First-principles data

Compound  Symmetry  Functional  Remark  Share of the crystal's semilocal gap that the face keeps [%]
BeHfN2  P3m1  derived from a search for surface states (r2SCAN)  -  95
BeGeN2  Pbam  derived from a search for surface states (r2SCAN)  -  99
ordered Mg3As1.5P0.5  Ia-3  derived from a search for surface states (r2SCAN)  -  96
Al2Te3  Cc  derived from a search for surface states (r2SCAN)  -  74
Ga2Ge2O7  P21/c  derived from a search for surface states (r2SCAN)  -  96
CdBeSe2  Cc  derived from a search for surface states (r2SCAN+rVV10)  may differ on a face or cut of like energy  100
In2AlP3  Imm2  derived from a search for surface states (r2SCAN)  may differ on a face or cut of like energy  89
Al2Ge3O9  P321  derived from a search for surface states (r2SCAN)  may differ on a face or cut of like energy  52
ordered Mg0.5Zn0.5BeTe2  P2/m  derived from a search for surface states (r2SCAN)  may differ on a face or cut of like energy  80
ordered In3AsSe2.5S0.5  Pmm2  derived from a search for surface states (r2SCAN+rVV10)  -  100
Sc4Sn3O12  P-1  derived from a search for surface states (r2SCAN)  may differ on a face or cut of like energy  86
Zn2Al2Te5  C2  derived from a search for surface states (r2SCAN+rVV10)  may differ on a face or cut of like energy  99
SrMgC4  P42/nnm  derived from a search for surface states (r2SCAN)  may differ on a face or cut of like energy  80
CaMg2Te3  Pnnm  derived from a search for surface states (r2SCAN+rVV10)  -  83
MgInPSe  Pmn21  derived from a search for surface states (r2SCAN+rVV10)  -  98